DFT results

At the r²SCAN+U level, trivanadium heptoxide (space group Pbca, No. 61) shows a net moment of 0.00 μB per atom. At the r²SCAN level, La6Pd16Al7 (space group Fm-3m) (remark: the magnetic order is undecided) shows a net moment of 0.04 μB per atom. According to r²SCAN+rVV10, Na (space group Fm-3m) has a net moment of 0.00 μB per atom. At the r²SCAN level, Ca₄Bi₂O (space group Pnma, No. 62) shows a net moment of 0.00 μB per atom. According to r²SCAN, MgTiPt₂ (space group Pmmn, No. 59) has a net moment of 0.00 μB per atom. At the r²SCAN+rVV10 level, Hf₇N₈ (space group R-3m, No. 166) shows a net moment of 0.00 μB per atom. According to r²SCAN, Sc4Ir3Tl2 (space group I4/mmm) has a net moment of 0.00 μB per atom. At the vdW-DF-cx level, Bi3SbSe4S4 (space group Cm) shows a net moment of 0.00 μB per atom. According to r²SCAN+rVV10, CsAlS₄ (space group P4/ncc, No. 130) has a net moment of 0.00 μB per atom. According to r²SCAN, BiMg₂ScMo₆O₂₄ (space group Pc, No. 7) has a net moment of 0.00 μB per atom. According to r²SCAN, MoGeSi (space group Pnma, No. 62) has a net moment of 0.00 μB per atom. At the r²SCAN+rVV10 level, Mg25SnSe27 (space group Imm2) shows a net moment of 0.00 μB per atom. According to r²SCAN, TiMnFe₄Si₂ (space group P4/mmm, No. 123) has a net moment of 0.00 μB per atom. According to r²SCAN, Ba₄IrO₇ (space group C2, No. 5) has a net moment of 0.00 μB per atom. At the r²SCAN+U level, Ti₄W₆O₂₅ (space group Cmc2₁, No. 36) shows a net moment of 0.00 μB per atom. At the vdW-DF3-opt2 level, RbPb₂I₄Br (space group I4/mcm, No. 140) shows a net moment of 0.00 μB per atom.